Computed values

* SiCl3F adsorbed on Si-terminated tetragonal MoSi2(112): detailed balance with unit sticking on optB88-vdW//rev-vdW-DF2 (remark: the same calculation in rev-vdW-DF2 missed its lab check on binding energies) log10(k_des/s⁻¹) at 200 °C 11.5, log10(k_des/s⁻¹) at 300 °C 12.2, log10(k_des/s⁻¹) at 400 °C 12.6
* CH2CHCHCH2 adsorbate on Rh(111): detailed balance with unit sticking on rev-vdW-DF2 (remark: this method missed its lab check on binding energies) log10(k_des/s⁻¹) at 200 °C -6.1, log10(k_des/s⁻¹) at 300 °C -1.9, log10(k_des/s⁻¹) at 400 °C 1.0